Q: What does HSE06 on r²SCAN geometries give for a Ga atom (bonded to 5 O at 1.90 to 2.11 Å) in InGaZnO4 in the amorphous phase (defect-free, quenched sample 4) (remark: such values missed their lab check; a learned potential made the glass)?
A: The C_Q (e²qQ/h) of ⁷¹Ga is -10.6 MHz.